Calculated properties

compound  symmetry  functional  bulk modulus [GPa]
UFe2SiC  Cmcm  r²SCAN  143
In2AsTe3  Immm  r²SCAN+rVV10  52
monoclinic ScTi5N6  C2/m  r²SCAN+rVV10  286
HfMnSi  Pnma  r²SCAN  138
orthorhombic ScMg2Cu  Cmcm  r²SCAN  60
rhombohedral NaSmO2  R-3m  r²SCAN  83
LaYSe3  Cmcm  r²SCAN  65
Nb7Rh6  R-3m  r²SCAN  234
β-VO(SO4)  -  r²SCAN+U  63
monoclinic K2CoO2  P21/c  r²SCAN  36
NaGe3P3  Pmc21  r²SCAN  33
Cu9Ag  Pmmm  r²SCAN  153
Sc3Ni2Si3  Cmcm  GGA-PBEsol  133
tetragonal Ag2BeSiO4  I-4  r²SCAN  141
monoclinic YO(OH)  -  r²SCAN  116
tetragonal NaCeMo2O8  I-4  r²SCAN+U  72